Simulation summary

According to GFN1-xTB (tight binding), SnSi7C8 (P3m1) (+3% shear strain between [0001] and [1-100]) has a strain energy Es of 3.225 meV per atom and a shear stress σs of 2.996 GPa. According to GFN1-xTB (tight binding), trigonal Co2NiSi6 (P-3m1) (under biaxial strain of -1% in the (0001) plane) has a strain energy Es of 2.130 meV per atom and an average in-plane stress (tensile positive) of -2.486 GPa. At the PBEsol level, ScInGa2O6 (R3) (+0.75% biaxial strain in the (0001) plane) shows a strain energy Es of 1.194 meV per atom and an average in-plane stress (tensile positive) of 2.841 GPa. According to GFN1-xTB (tight binding), monoclinic Sn2Ge3Si3 (Cm) (+0.5% axial strain in the [100] direction) has a strain energy Es of 0.221 meV per atom and a σ (uniaxial, tension positive) of 0.485 GPa. At the EAM (force field) level, monoclinic NiCu5 (C2/m) (under biaxial strain of -2.25% in the (001) plane) shows a strain energy Es of 11.88 meV per atom and an average in-plane stress (tensile positive) of -7.678 GPa. At the MEAM (force field) level, L12 Ni3Fe (under biaxial strain of -4.5% in the (001) plane) shows a strain energy Es of 47.24 meV per atom and an average in-plane stress (tensile positive) of -15.91 GPa. According to PBE+D3(BJ), monoclinic BiSb3Te6 (Pm) (-1% axial strain in the [010] direction) has a strain energy Es of 0.517 meV per atom and a σ (uniaxial, tension positive) of -0.509 GPa. According to PBEsol, hexagonal Ti3Pt3GeSi2 (P-62m) (under biaxial strain of -1% in the (0001) plane) has a strain energy Es of 3.435 meV per atom and an average in-plane stress (tensile positive) of -3.407 GPa. According to GFN1-xTB (tight binding), orthorhombic TaW6 (Fmmm) (+2% (010) biaxial strain, out-of-plane dimension fixed) has a strain energy Es of 27.93 meV per atom and an average in-plane stress (tensile positive) of 12.06 GPa. According to rigid-ion Morse (force field), triclinic Li2Al2SiGe3O12 (P1) (+0.8% axial strain in the [100] direction) has a strain energy Es of 0.306 meV per atom and a σ (uniaxial, tension positive) of 1.162 GPa. At the rigid-ion Morse (force field) level, Mg2ZnO3 (P-3m1) (+2.4% biaxial strain in the (0001) plane, other dimensions held) shows a strain energy Es of 13.32 meV per atom and an average in-plane stress (tensile positive) of 8.953 GPa. At the PET-MAD-S 1.6+D3(BJ) (machine-learned potential) level, ScInAlN3 (Cm) (-2.4% biaxial strain in the (001) plane) shows a strain energy Es of 16.72 meV per atom and an average in-plane stress (tensile positive) of -10.69 GPa.